DFT results

Task: estimate the r2SCAN+rVV10 result for Na3PaTe4 [Cmmm].
Answer: lowest optical phonon frequency ω$_{opt}$(Γ) 50 cm^-1 and maximum zone-center phonon frequency with LO-TO splitting 201 cm^-1

Task: estimate the DFT-r2SCAN result for CaAc$_3$P$_2$Te$_2$ [R-3m].
Answer: lowest optical phonon frequency ω$_{opt}$(Γ) 50 cm^-1 and ω$_{max}$(Γ) without LO-TO splitting 254 cm^-1

Q: What does r2SCAN+rVV10 give for LiIn$_5$Te$_8$ [P-42m]?
A: The lowest optical phonon frequency ω$_{opt}$(Γ) is 34 cm^-1 and the maximum zone-center phonon frequency with LO-TO splitting is 340 cm^-1.

Task: estimate the r2SCAN+rVV10 result for Ba$_2$H$_2$ICl [P4mm].
Answer: lowest optical phonon frequency ω$_{opt}$(Γ) 63 cm^-1, maximum zone-center phonon frequency with LO-TO splitting 975 cm^-1 and mean polar phonon frequency 101 cm^-1

Q: What does r2SCAN+rVV10 give for As2Te2S [P21/c]?
A: The lowest optical phonon frequency ω$_{opt}$(Γ) is 26 cm^-1 and the maximum zone-center phonon frequency with LO-TO splitting is 363 cm^-1.

Q: What does r2SCAN+rVV10 give for Sb$_2$TeSe$_2$ [P-3m1]?
A: The lowest optical phonon frequency ω$_{opt}$(Γ) is 55 cm^-1, the maximum zone-center phonon frequency with LO-TO splitting is 197 cm^-1 and the mean polar phonon frequency is 56 cm^-1.

Task: estimate the r2SCAN+rVV10 result for Sr$_3$Zn$_3$As$_4$ [I-43d].
Answer: lowest optical phonon frequency ω$_{opt}$(Γ) 39 cm^-1 and maximum zone-center phonon frequency with LO-TO splitting 208 cm^-1

Q: What does r2SCAN+rVV10 give for MgGa$_2$I$_4$ [C2/m]?
A: The lowest optical phonon frequency ω$_{opt}$(Γ) is 45 cm^-1, the maximum zone-center phonon frequency with LO-TO splitting is 246 cm^-1 and the smallest eigenvalue of the total (electronic + ionic) static dielectric tensor is 9.49.

Q: What does r2SCAN+rVV10 give for Na$_3$PO$_4$ [Pnma]?
A: The lowest optical phonon frequency ω$_{opt}$(Γ) is 23 cm^-1 and the maximum zone-center phonon frequency with LO-TO splitting is 1110 cm^-1.

Task: estimate the r2SCAN+rVV10 result for La$_3$In$_3$SnTe$_7$ [R3].
Answer: lowest optical phonon frequency ω$_{opt}$(Γ) 40 cm^-1 and maximum zone-center phonon frequency with LO-TO splitting 151 cm^-1

Task: estimate the r2SCAN+rVV10 result for α-TeO$_2$.
Answer: lowest optical phonon frequency ω$_{opt}$(Γ) 58 cm^-1, maximum zone-center phonon frequency with LO-TO splitting 800 cm^-1 and smallest eigenvalue of the total (electronic + ionic) static dielectric tensor 20.78

Q: What does r2SCAN+rVV10 give for Sc2CBr2 [R-3m]?
A: The lowest optical phonon frequency ω$_{opt}$(Γ) is 84 cm^-1, the maximum zone-center phonon frequency with LO-TO splitting is 610 cm^-1 and the mean polar phonon frequency is 193 cm^-1.

Q: What does r2SCAN+rVV10 give for BeInPO$_4$ [Pna2$_1$]?
A: The lowest optical phonon frequency ω$_{opt}$(Γ) is 38 cm^-1, the maximum zone-center phonon frequency with LO-TO splitting is 1162 cm^-1 and the mean polar phonon frequency is 63 cm^-1.

Task: estimate the r2SCAN+rVV10 result for ThNI [P4/nmm].
Answer: lowest optical phonon frequency ω$_{opt}$(Γ) 63 cm^-1, maximum zone-center phonon frequency with LO-TO splitting 619 cm^-1 and mean polar phonon frequency 87 cm^-1

Q: What does r2SCAN+rVV10 give for t-BaSnF4?
A: The lowest optical phonon frequency ω$_{opt}$(Γ) is 50 cm^-1, the maximum zone-center phonon frequency with LO-TO splitting is 460 cm^-1 and the smallest eigenvalue of the total (electronic + ionic) static dielectric tensor is 7.68.

Task: estimate the r2SCAN+rVV10 result for TlLaS$_2$ [R-3m].
Answer: lowest optical phonon frequency ω$_{opt}$(Γ) 45 cm^-1, maximum zone-center phonon frequency with LO-TO splitting 277 cm^-1, frequency of the softest polar mode 45 cm^-1 and static birefringence 0.69

Q: What does r2SCAN+rVV10 give for LiCaYN$_2$ [P3m1]?
A: The lowest optical phonon frequency ω$_{opt}$(Γ) is 144 cm^-1, the maximum zone-center phonon frequency with LO-TO splitting is 590 cm^-1 and the mean polar phonon frequency is 226 cm^-1.

Task: estimate the r2SCAN+rVV10 result for Ag2GeS3 [Cmc21].
Answer: lowest optical phonon frequency ω$_{opt}$(Γ) 23 cm^-1 and maximum zone-center phonon frequency with LO-TO splitting 444 cm^-1

Task: estimate the r2SCAN+rVV10 result for BiZrSbS$_5$ [Cm].
Answer: lowest optical phonon frequency ω$_{opt}$(Γ) 18 cm^-1 and maximum zone-center phonon frequency with LO-TO splitting 348 cm^-1

Q: What does DFT-PBEsol give for ZrTi3H4 [Pmmm]?
A: The lowest optical phonon frequency ω$_{opt}$(Γ) is 93 cm^-1, the ω$_{max}$(Γ) without LO-TO splitting is 1435 cm^-1 and the frequency of H vibrating in phase with its periodic images is 1315 cm^-1.

Task: estimate the r2SCAN+rVV10 result for TlI-type SnS.
Answer: lowest optical phonon frequency ω$_{opt}$(Γ) -94 cm^-1 and maximum zone-center phonon frequency with LO-TO splitting 295 cm^-1

Q: What does r2SCAN+rVV10 give for PbLa$_2$S$_4$ [Pnma]?
A: The lowest optical phonon frequency ω$_{opt}$(Γ) is -19 cm^-1 and the maximum zone-center phonon frequency with LO-TO splitting is 317 cm^-1.

Task: estimate the DFT-PBEsol result for Sr2IrSiC6 [P-6m2].
Answer: lowest optical phonon frequency ω$_{opt}$(Γ) 59 cm^-1 and ω$_{max}$(Γ) without LO-TO splitting 1465 cm^-1

Task: estimate the r2SCAN+rVV10 result for zinc-blende GeSi [F-43m].
Answer: lowest optical phonon frequency ω$_{opt}$(Γ) 418 cm^-1 and maximum zone-center phonon frequency with LO-TO splitting 418 cm^-1